Calculated properties

1. orthorhombic FeB (Cmcm, No. 63), iron-site lithium, 1 in 12: mBEEF (remark: doubtful: it includes the strain energy of another functional's geometry) ΔE_sub 0.5 eV
2. hexagonal Ba5Al5Sn (P-6m2, No. 187), tin-site cadmium, 1 in 4: WC (remark: doubtful: it includes the strain energy of another functional's geometry) ΔE_sub 1.7 eV
3. Pt3Se4Te2, platinum-site bismuth (next to 3 Se and 3 Te) in a sheet, 1 in 9: DFT-r2SCAN total magnetic moment per cell 1 μB, maximum spin magnetic moment on a single atom 0.115 μB
4. NiCuS4 (C2/c): r2SCAN+rVV10 E_f -0.3 eV per atom
5. rhombohedral MgMn2SnO6 (R3, No. 146), oxygen-site fluorine (site 1 of 2), 1 in 24: DFT-HSE06 lattice parameter a 5.180 Å, c-axis lattice parameter 14.13 Å, average distance from the dopant site to its 4 nearest neighbors 2.200 Å, atomic volume change ΔΩ/Ω0 1.333 %
6. Zn2GeTe4 (I-42m): DFT-HSE06 E_f -0.4 eV per atom
7. tetragonal Ti2Mo2N3 (I4/mmm, No. 139), (100) slab, 4.2 Å film: DFT-HSE06 density of states N(E) averaged over approximately EF ± 0.2 eV 0.437 states/eV per atom
8. orthorhombic CsRb3Ir2Cl2Br10 (Pmm2, No. 25): DFT (LDA) (remark: doubtful: the smearing may have much effect on the result) magnetization M 0.0 μ_B/atom
9. orthorhombic Ta4Mo2Zn3Ga (Amm2, No. 38): DFT-PBEsol (remark: doubtful: the cell and its end members may not have kept one structure) enthalpy of mixing ΔH_mix from the P4/mbm end members Ta2MoGa2 and Ta2MoZn2 -23.74 meV atom⁻¹
10. orthorhombic Ni3Cu2Ga (Cmmm, No. 65): DFT-PBEsol density of states N(E) averaged over approximately EF ± 0.2 eV 0.572 states/eV per atom
11. tetragonal TiMoC (I4_1md, No. 109), (110) slab, 4.5 Å film: DFT-r2SCAN mean nearest-neighbour (NN) spacing 2.042 Å, film thickness measured between the outermost atomic centers 2.913 Å, separation of the closest pair of atoms 2.017 Å
12. trigonal UBi2O6 (P-3m1, No. 164), (11-20) slab, 3.9 Å film: HSEsol calculated direct gap Eg,dir 3.843 eV
13. CaZrO3 (R3c): DFT-PBEsol ε(0) 23 [experiment: CaZrO3 (perovskite, Pnma): static permittivity 28 (ceramic, approximate)]
14. IrIn2O6 (Pnnm), (001) surface, 8.7 Å film: TASK density of states N(E) averaged over approximately EF ± 0.2 eV 0.498 states/eV per atom
15. φ-AgIn2, indium-site hafnium, 1 in 16: DFT-r2SCAN density of states N(E) averaged over approximately EF ± 0.4 eV 0.405 states/eV per atom
16. monoclinic Nb4WGe3 (C2/c, No. 15): r2SCAN+SOC (remark: doubtful: the average over energy may be far from the value at the Fermi level itself, and can even change the other way) density of states N(E) averaged over approximately EF ± 0.4 eV 0.516 states/eV per atom
17. monoclinic SnGe2SSe5 (Cm, No. 8): HSE06+D3(BJ) calculated band gap Eg 0.8 eV
18. Ca3CuRhO6 (C2/c), neutral Rh-on-Ca antisite (site 2 of 2), 44-atom cell, from the pure elements: DFT-PBEsol defect formation energy 6.3 eV
19. orthorhombic Be2In4SiGeN8 (Amm2, No. 38): SevenNet-0 (machine-learned potential) V/N 12 Å³ per atom
20. monoclinic Cu4GaTe5 (Cm, No. 8): DFT-PBEsol density of states N(E) averaged over approximately EF ± 0.4 eV 0.508 states/eV per atom
21. hexagonal TiB2, titanium-site aluminum, 1 in 8: r2SCAN+SOC density of states N(E) averaged over approximately EF ± 0.4 eV 0.128 states/eV per atom
22. PtPd2Te4Se2 (Cm): HSEsol (remark: doubtful: the average over energy may be far from the value at the Fermi level itself, and can even change the other way) density of states N(E) averaged over approximately EF ± 0.4 eV 0.279 states/eV per atom
23. rhombohedral Mn3Fe3Co (R3m, No. 160), (11-20) slab, 4.9 Å film: DFT-PBEsol (remark: not the ground state; doubtful) mean nearest-neighbour (NN) spacing 2.315 Å, film thickness measured between the outermost atomic centers 3.890 Å, separation of the closest pair of atoms 2.238 Å
24. orthorhombic Ag4Cd2SnPbTe8 (Amm2, No. 38): SCAN+rVV10 (remark: doubtful: it includes the strain energy of another functional's geometry) E_f -0.1 eV per atom